First-principles data

Sc3RhAl3Sn2 in P-62m, no. 189 was studied in LDA, where its E_form equals -0.75 eV/atom.
Within WC, tetragonal MoO2 is found to have a magnetic moment per atom of 0.63 μ_B/atom.
Nb5Cr in Cmmm, no. 65 ((010) plane strained biaxially by -3.6%) was studied in r²SCAN (remark: without LO-TO splitting), where its maximum zone-center phonon frequency (no LO-TO splitting) equals 254 cm-1.
CaIn2SnO6 in R3 (-0.75% biaxial strain in the (10-10) plane) was studied in PBEsol, where its average volume per atom equals 12.9 Å3/atom.
ordered In0.625Al0.375Sb in R3m, no. 160 was studied in PET-MAD-S 1.6 (machine-learned potential), where its average volume per atom equals 32.8 Å3/atom.
Within r²SCAN, TaNbWCu3 in Pm is found to have a DOS within ~0.2 eV of E_F of 0.706 states/eV per atom, an isotropically averaged Drude plasma energy of 5.184 eV and a direction-averaged ρλ of 9.194 10⁻¹⁶ Ω m².
Within r²SCAN, Cd2MgHg2ZnS6 in Cm, no. 8 is found to have a minimum distance from Hg to its nearest neighbors of 2.529 angstrom and a longest Hg bond length in the first coordination shell of 2.585 angstrom.
Within HSE06, Hf2ZrIr6Pt3 in C2/m, no. 12 is found to have a DOS within ~0.4 eV of E_F of 0.323 states/eV per atom.
Within PBEsol, BaSrPtCl in P2_1/m, no. 11 is found to have an E_form of -1.38 eV/atom.
Ca4PAsI2 in P2/m, no. 10 was studied in HSE06 (remark: doubtful), where its electron band mass equals 0.43 mₑ.
Within r2SCAN+SOC, Ti2N in P-3m1 is found to have a DOS within ~0.2 eV of E_F of 0.963 states/eV per atom and a ⟨v_F⟩ of 2.257 10⁵ m/s.
Na2YAuI5Br in P1, no. 1 was studied in TM (remark: doubtful: it includes the strain energy of another functional's geometry), where its E_form equals -1.28 eV/atom.